DFT results

C11b MoSi2 with Cl substituted on Si sites at the (114)[1-10] symmetric tilt grain boundary, substituting for Si 0.7 Å from the boundary plane, one solute atom per 0.81 nm² / DFT-r2SCAN (remark: not checked against measurements) / ΔE_seg from a substitutional site in bulk MoSi2 (negative = attractive) -1.10 eV